With PET-OMat-S+D3(BJ) (machine-learned potential), we obtain for rhombohedral Al1 Ga4 Sb5 (R3m, No. 160) a K0 of 49 GPa. Calculations on the (11-20) trigonal Ge2 Se1 Sn1 Te2 surface (P3m1, No. 156) (6.3 Å film) with GGA-PBEsol yield an electron affinity (EA) of 4.31 eV. Calculations on Sb4Te5Se (Cm) with PBE+D3(BJ) (remark: doubtful: it includes the strain energy of another functional's geometry) yield an enthalpy of formation of -0.14 eV/atom. Calculations on Cd(Al) (site 1 of 2) in rhombohedral Al2 In1 O6 Sc1 (R3, No. 146) (1 in 8) with r²SCAN yield a maximum local spin moment of 0.094 Bohr magnetons. With GGA-PBE, we obtain for the (11-20) surface of MnSb (P63/mmc) (8.0 Å film) a net magnetic moment μ of 1.66 μ_B/atom. Calculations on Pb3S2Se (Cmmm) with mBJ yield a calculated largest gap near EF of 1.074 eV and a calculated HOMO-LUMO energy gap ΔEHL of 1.074 eV. With WC, we obtain for hexagonal Ag1 Bi2 Hf6 (P-62m, No. 189) a density of states within about 0.4 eV of the Fermi energy of 0.672 states/eV per atom. With vdW-DF, we obtain for the (0 1 0) monoclinic As1 Ga2 In1 P2 surface (Cm, No. 8) (8.0 Å film) an electron affinity (EA) of 3.88 eV. Calculations on trigonal Hf2 S1 Se3 (P-3m1, No. 164) with PET-OMat-S+D3(BJ) (machine-learned potential) yield a volume per atom of 23.7 Å³ per atom. With DFT-LDA, we obtain for Ni2STe (R3m) a calculated electronic band gap of 0.00 eV. Calculations on the (11-20) trigonal C2 Cs2 Pd1 surface (P-3m1, No. 164) (11.5 Å film) with HSE yield an electron affinity (EA) of 1.14 eV. With GGA-PBEsol, we obtain for the (0 1 0) orthorhombic Ir1 O4 W1 surface (Cmmm, No. 65) (6.7 Å film) a WF of 5.56 eV.